Calculated properties

crystal	case	method	remark	result
nickel cluster (n = 2) on a bare TiC(100) substrate	lowest form found, unreacted with the surface	RPBE	the same calculation in r2SCAN+rVV10 missed its lab check	Eb/n relative to isolated adatoms (positive = attractive) 0.32 eV; energy required to detach a single atom from the cluster onto the bare surface as an isolated adatom 0.64 eV; E_f/atom, referenced to the bulk metal 0.99 eV; cluster binding energy per atom with respect to atoms in vacuum (> 0 if bound) 3.15 eV
Zn_5/β-Mo₂N(001) (bare surface)	lowest form found, unreacted with the surface	PBEsol	the same calculation in r2SCAN+rVV10 missed its lab check	Eb/n relative to isolated adatoms (positive = attractive) 0.12 eV; energy required to detach a single atom from the cluster onto the bare surface as an isolated adatom 0.37 eV; E_f/atom, referenced to the bulk metal -0.32 eV; cluster binding energy per atom with respect to atoms in vacuum (> 0 if bound) 1.90 eV; E_3 + E_2 − EN (adsorbed clusters, N the total number of atoms) 1.26 eV